First-principles data

Within DFT-HSE06, Mo5Nb2 [C2/m] is found to have a calculated VBM–CBM gap of 0.00 eV.